* Gd$_{3}$Cu$_{3}$Sb$_{4}$ (I-43d, No. 220), neutral missing Cu atom, 40-atom supercell, referenced to the pure elements: DFT (PBEsol) defect formation energy 0.50 eV
* SrRbCl2Br (P4/mbm): PET-MAD-S 1.6 (machine-learned potential) heat of formation -2.53 eV per atom
* Co2ZnAl3 (P4/mmm), (110) surface, 4.0 Å film: r2SCAN+rVV10 (remark: doubtful) near-Fermi-level density of states (DOS, window half-width ≈ 0.2 eV) 0.363 states/eV per atom, spin polarisation in the vicinity of the Fermi level -22.62 %
* (101)-oriented Ca$_{3}$Y surface (P4/nmm, No. 129), t$_{film}$ = 11.1 Å: HSE06 hybrid DFT work function φ 2.73 eV
* SrMg$_{2}$H$_{6}$ (P-31m, No. 162), Mg-site Au, 1 out of 6: r2SCAN meta-GGA total spin magnetic moment of the cell 0.999 μ_B, largest atomic spin magnetic moment 0.243 μ_B
* La$_{8}$Ga$_{6}$AlTl (Fmm2, No. 42): PET-OMAD-S (machine-learned potential) cell volume per atom 27.5 Å^3/atom
* (100)-oriented MoPt$_{3}$ surface (I4/mmm, No. 139), t$_{film}$ = 7.7 Å: DFT (PBEsol) work function φ 5.38 eV
* Ta$_{4}$GaTe$_{4}$S$_{4}$ (F-43m, No. 216): MS1 near-Fermi-level density of states (DOS, window half-width ≈ 0.4 eV) 0.610 states/eV per atom